Calculated properties

Q: What does DFT-PBE give for ZrSiO4 (P2) (remark: doubtful: it includes the strain energy of another functional's geometry)?
A: The energy of formation is -3.01 eV per atom.
When ZrSiO4 (zircon, I41/amd) is measured, the formation enthalpy is -2033.4 kJ/mol.

Task: estimate the DFT-r2SCAN result for ordered Cs$_{0.5}$Li$_{0.5}$BiO$_3$ (R3) (remark: doubtful: it includes the strain energy of another functional's geometry).
Answer: energy of formation -1.12 eV per atom

Q: What does SevenNet-0+D3(BJ) (machine-learned potential) give for ordered Sn$_{0.5}$Si$_{0.5}$PbO$_4$ (Cmm2)?
A: The energy of formation is -1.51 eV per atom.

Task: estimate the DFT-PBE result for Tl$_2$CuInCl$_6$ (P-3m1).
Answer: energy of formation -0.94 eV per atom

Q: What does DFT-r2SCAN give for TaNbN (P3m1) (remark: doubtful: it includes the strain energy of another functional's geometry)?
A: The energy of formation is -0.92 eV per atom.

Task: estimate the DFT-PBE result for BeHgZn2Te4 (No. 5).
Answer: energy of formation -0.23 eV per atom

Q: What does DFT (LDA) give for ordered Hf$_{0.25}$Ti$_{0.75}$Si (Pm)?
A: The energy of formation is -0.87 eV per atom.

Q: What does MACE-MPA-0 (machine-learned potential) give for HfTi3O8 (P2/m)?
A: The energy of formation is -3.29 eV per atom.